DFT results

BEEF-vdW run on Y4AsSe3 (Cmmm), neutral Se interstitial, 32-atom cell finished: N(E) within ~0.4 eV of EF = 0.383 states/eV per atom
DFT (PBEsol) run on Ni3Si (Pm-3m, cubic), lead on the silicon site, 1-in-8 replacement finished: N(E) within ~0.4 eV of EF = 0.663 states/eV per atom